Calculated properties

MS-PBEl run on ZrTiMoLi [F-43m] finished: average volume per atom = 17.0 Å3/atom
LDA run on CsK₃Au₂Bi₂ [No. 6] finished: average volume per atom = 33.9 Å3/atom
HSE06 run on MgGe₂Zn₂O₅ [No. 160] finished: average volume per atom = 14.0 Å3/atom
r2SCAN run on YZrCu₂ [No. 225] finished: average volume per atom = 18.9 Å3/atom
MACE-MPA-0 (machine-learned potential) run on Ca3ZnO4 [Cmmm], -0.8% uniaxial strain along [001] finished: average volume per atom = 13.1 Å3/atom
r2SCAN run on orthorhombic ZnSiN₂, (001)-plane biaxial strain: -1% finished: average volume per atom = 10.1 Å3/atom
SevenNet-0 (machine-learned potential) run on TlLaHgBr₆ [No. 149], under an applied pressure of 1 GPa finished: average volume per atom = 36.9 Å3/atom
r²SCAN+SOC run on V₅Pt [No. 65] finished: average volume per atom = 13.4 Å3/atom
HSE06 run on Ba₂Rh₂Si₃Ge₃ [No. 5], uniaxially strained by -2.25% along [001] finished: average volume per atom = 19.8 Å3/atom
SevenNet-l3i5 (machine-learned potential) run on CaAuF₅ [No. 2], (001)-plane biaxial strain: -1% finished: average volume per atom = 18.1 Å3/atom
HISS run on ScInAl₂N₄ [No. 12] finished: average volume per atom = 9.9 Å3/atom
r2SCAN run on Co₂CuAl [No. 225] finished: average volume per atom = 11.3 Å3/atom